Simulation summary

According to DFT-PBE, orthorhombic Ga1 Si1 Ti2 (#26) has a volume of 16 Å³ per atom. At the DFT-PBE level, the point defect Teᵢ⁰ in hexagonal Mo1 Te4 W1 (#187) (in-plane strain: -1.5% biaxial, plane: (0001), cell size: 24 atoms, μ_i = μ_i(pure element)) (remark: doubtful: it includes the strain energy of another functional's geometry) shows a defect formation energy of 4.2 eV. According to SevenNet-l3i5 (machine-learned potential), Ga2Al2AsP3 (Fmm2) has a shear modulus (Hill average) of 37.66 GPa, a Young's modulus (Hill average) of 97.07 GPa, an energy of mixing from GaAlAs2 and GaAlP2 in the P-4m2 structure of -0.483 meV/atom, a Poisson's ratio (Hill average) of 0.289, a Vickers hardness (empirical estimate) of 5.687 GPa and a longitudinal speed of sound in a polycrystal of 6.020 km/s. According to DFT (LDA), a two-dimensional crystal of monoclinic S4 Sn1 Ti1 (#10) (thickness of 2 layers) has a work function of 6.5 eV. At the DFT-PBEsol level, the monoclinic Ti1 W4 (100) surface (#12) (19.2 Å thick film) shows a density of states within about 0.2 eV of the Fermi level of 0.735 states/eV per atom. According to DFT-PBEsol, the orthorhombic Ba2 Cu1 O3 (010) surface (#71) (4.1 Å thick film) has a calculated band gap of 0.0 eV. At the MACE-MPA-0 (machine-learned potential) level, the orthorhombic La1 Zn2 (110) surface (#74) (7.9 Å thick film) shows a surface energy of 1.0 J/m². According to HSE06+D3(BJ), LiGaI4 (P-4m2) has a calculated band gap of 0.3 eV.